Calculated properties

According to HSE06-D3(BJ) on r²SCAN+rVV10 geometries, CO (one molecule) on free-standing 1H-MoS2 monolayer with a ring pore of three Mo and three S columns (in its physisorption well) (remark: the molecule can also react with the sheet) has a size of the largest atomic magnetic moment antiparallel to the main moment, integrated over its PAW sphere of 0.44 μB, a maximum atomic magnetic moment, absolute value integrated over the PAW sphere of 0.66 μB and a calculated HOMO–LUMO gap at the Γ point in a periodic sheet of 72 atoms of 0.87 eV.